| compound | system | functional | mean separation of the defect's boron atom from 3 neighbouring carbon atoms [Å] | mean separation of the defect's nitrogen atom from 3 neighbouring silicon atoms [Å] |
|---|---|---|---|---|
| 3C-SiC | B_Si–N_C, 3C, charge state 0, point group C3v | RPBE at r2SCAN's lattice | 1.664 | 1.823 |